amorphous Ti38B25N37 with one added P atom, largest interstitial voids as initial sites, relaxed, arithmetic mean over sites / DFT-r2SCAN (remark: not checked against measurements; a learned potential made the glass) / insertion energy relative to bulk P 0.64 eV
amorphous TeO2 with one added Mo atom, charge +2, Fermi level at the gap centre, ⟨lowest-energy site⟩ averaged over the simulation cells / r2SCAN+rVV10 on r2SCAN geometries (remark: not checked against measurements; a learned potential made the glass) / insertion energy relative to bulk Mo -1.42 eV / dissolution energy with respect to a free Mo atom -7.41 eV
MoSi2 (I4/mmm), interstitial P, most stable site, P next to 4 Si and 4 Mo, P taken from PH3 with release of H2 / DFT-r2SCAN (remark: not checked against measurements) / energy of solution ΔE_sol (ZPE not included) 5.72 eV / E_sol (with ZPE) 5.56 eV
V2N (P-31m), Ge on V's site / optB86b-vdW on r2SCAN geometries (remark: not checked against measurements) / dissolution energy of Ge with elemental bulk Ge and V as reference states 3.42 eV
Ni2Al3 (P-3m1), chlorine trapped by the aluminum vacancy, lowest among symmetry-inequivalent Al sites, Cl coordinated by 3 Al + 1 Ni, host Ni relaxed off ideal positions, incl. vacancy formation, Cl supplied by HCl with H2 released, μ(Al) from elemental Al / RPBE on rescaled r2SCAN geometries (remark: not checked against measurements) / energy of solution ΔE_sol (ZPE not included) 3.52 eV / E_sol incl. r2SCAN ZPE 3.51 eV
amorphous Ir45Ta55 with one added Nb atom, largest interstitial voids as initial sites, relaxed, arithmetic mean over sites / PBEsol on r2SCAN geometries (remark: not checked against measurements; a learned potential made the glass) / insertion energy relative to bulk Nb 0.20 eV / saddle-point solution energy of the lowest-barrier hop vs. bulk Nb 2.15 eV
dipalladium silicide (P-62m), palladium-site magnesium, most stable of the symmetry-inequivalent sites / PBEsol on r2SCAN geometries (remark: not checked against measurements) / dissolution energy of Mg with elemental bulk Mg and Pd as reference states 0.10 eV
amorphous Si4O5N2 with one added Mg atom, charge +2, Fermi level at the gap centre, ⟨lowest-energy site⟩ averaged over the simulation cells / r2SCAN+rVV10 on r2SCAN geometries (remark: not checked against measurements; a learned potential made the glass) / insertion energy relative to bulk Mg 0.24 eV / dissolution energy with respect to a free Mg atom -1.57 eV
Ta5N6 (P63/mcm), Re on Ta's site, the lowest of the inequivalent sites / DFT-r2SCAN (remark: not checked against measurements; the ideal crystal is unstable in this method) / dissolution energy of Re with elemental bulk Re and Ta as reference states 2.57 eV
elemental tantalum (P42/mnm), vacancy-trapped boron, B in V_Ta at the preferred Ta site, CN = 10 Ta, vacancy cost included, B supplied by B2H6 with H2 given off / DFT-r2SCAN (remark: not checked against measurements) / energy of solution ΔE_sol (ZPE not included) 1.11 eV / E_sol (with ZPE) 0.71 eV
tungsten mononitride (Pm-3m), palladium interstitial defect / DFT-r2SCAN (remark: not checked against measurements; it pushes an atom of W off its site) / heat of solution of Pd from bulk palladium 3.97 eV
Ru2Al3 (I4/mmm), aluminum-site chromium, most stable of the symmetry-inequivalent sites / RPBE on r2SCAN geometries (remark: not checked against measurements) / dissolution energy of Cr with elemental bulk Cr and Al as reference states 1.50 eV
tantalum(III) nitride (P-62m), boron interstitial defect, energetically most favorable site, B supplied by B2H6 precursor, H2 given off / PBEsol on rescaled r2SCAN geometries (remark: not checked against measurements) / energy of solution ΔE_sol (ZPE not included) 3.36 eV / E_sol incl. r2SCAN ZPE 3.06 eV
trimolybdenum silicide (Pm-3n), gold interstitial defect / PBEsol on r2SCAN geometries (remark: not checked against measurements; it pushes an atom of Si off its site) / heat of solution of Au from bulk gold 7.25 eV
amorphous SnO2, one Kr atom, at one cell's lowest site, centred 1.86 Å from the nearest atom of the undisturbed glass, closest contact Kr to O 2.63 Å / rev-vdW-DF2 on r2SCAN+rVV10 geometries (remark: not checked against measurements; a learned potential made the glass) / E_sol (vs. free gas, < 0 if bound) 3.19 eV
an extra Ir atom in amorphous SiOCN with 11% H, charge +1, Fermi level at mid-gap, mean over cells' lowest sites / DD-PBE0 on r2SCAN geometries (remark: not checked against measurements; the glass is a bond-switching model) / dissolution energy with respect to a free Ir atom -2.74 eV
an extra Ge atom in amorphous W2C, relaxed from the largest voids, mean over sites / PBEsol on r2SCAN geometries (remark: not checked against measurements; a learned potential made the glass; an estimate, as the glass settled further at some sites) / insertion energy relative to bulk Ge 0.79 eV
an extra Mo atom in amorphous Y2O3, charge +6, Fermi level at mid-gap, mean over cells' lowest sites / PBEsol on r2SCAN geometries (remark: not checked against measurements; a learned potential made the glass; the glass settled further in some cells) / insertion energy relative to bulk Mo 2.09 eV / dissolution energy with respect to a free Mo atom -5.03 eV
an extra Sb atom in amorphous Ta4N5, relaxed from the largest voids, mean over sites / DFT-r2SCAN (remark: not checked against measurements; a learned potential made the glass; an estimate, as the glass settled further at some sites) / insertion energy relative to bulk Sb 1.52 eV
an extra In atom in amorphous Ru46W28N26, relaxed from the largest voids, mean over sites / PBEsol on r2SCAN geometries (remark: not checked against measurements; a learned potential made the glass; an estimate, as the glass settled further at some sites) / insertion energy relative to bulk In 0.69 eV
zirconium boride (P6/mmm), zirconium-site yttrium / DFT-r2SCAN (remark: not checked against measurements; may not be converged with the cell's size) / dissolution energy of Y with elemental bulk Y and Zr as reference states 1.17 eV
an extra Bi atom in amorphous Ti35Al15N50, relaxed from the largest voids, mean over sites / RPBE on r2SCAN geometries (remark: not checked against measurements; a learned potential made the glass; the glass settled further at some sites) / insertion energy relative to bulk Bi 1.92 eV
vanadium(III) nitride (P-6m2), vanadium-site zirconium / RPBE on r2SCAN geometries (remark: not checked against measurements) / dissolution energy of Zr with elemental bulk Zr and V as reference states 1.12 eV
titanium trialuminide (I4/mmm), titanium-site bismuth, Δμi ≤ 0 and vacancy E_f ≥ 0 as the only bounds on the rich limits, no limits from other compounds / PBEsol on r2SCAN geometries (remark: not checked against measurements) / defect formation energy of dissolved Bi, Ti-rich chemical potentials, bulk Bi reference 3.83 eV / defect formation energy of dissolved Bi, Al-rich chemical potentials, bulk Bi reference 2.21 eV
Ti5Si3 (P63/mcm), K on Ti's site, the lowest of the inequivalent sites, rich limits set by the pure elements or spontaneous vacancies, ignoring other compounds / PBEsol on r2SCAN geometries (remark: not checked against measurements) / defect formation energy of dissolved K, Ti-rich chemical potentials, bulk K reference 5.22 eV / defect formation energy of dissolved K, Si-rich chemical potentials, bulk K reference 3.88 eV
rhodium aluminide (Pm-3m), aluminum-site magnesium / DFT-r2SCAN (remark: not checked against measurements) / dissolution energy of Mg with elemental bulk Mg and Al as reference states 0.55 eV
iridium (Fm-3m), substitutional bismuth dopant / DFT-r2SCAN (remark: not checked against measurements) / heat of solution of Bi from bulk bismuth 2.93 eV
vanadium aluminium carbide (P63/mmc), aluminum-site iridium / PBEsol on r2SCAN geometries (remark: not checked against measurements) / dissolution energy of Ir with elemental bulk Ir and Al as reference states 0.05 eV
amorphous-phase Sc2O3, one Ne atom, deepest energy well in a single cell, centered 2.21 Å from the closest atom of the undisturbed matrix, with a closest contact of 2.28 Å between Ne and Sc / r2SCAN on r2SCAN+rVV10 geometries (remark: not checked against measurements; a learned potential made the glass) / E_sol (vs. free gas, < 0 if bound) 1.21 eV
titanium monosilicide (Pnma), sulfur interstitial defect, lowest-energy site, S coordinated by 4 Ti and 4 Si, S from H2S with H2 as by-product / DFT-r2SCAN (remark: not checked against measurements) / energy of solution ΔE_sol (ZPE not included) 3.25 eV / E_sol (with ZPE) 3.18 eV
zirconium(IV) carbide (Fm-3m), carbon-site cadmium / PBEsol on r2SCAN geometries (remark: not checked against measurements) / solution energy of Cd relative to bulk Cd and diamond 4.89 eV
IrAl (Pm-3m), iridium-site iron / PBEsol on r2SCAN geometries (remark: not checked against measurements; may not be converged with the cell's size) / dissolution energy of Fe with elemental bulk Fe and Ir as reference states 0.54 eV